Simulation summary

Within DFT-HSE06, Sc3VO7 (C2221) is found to have a calculated band gap of 2.9 eV.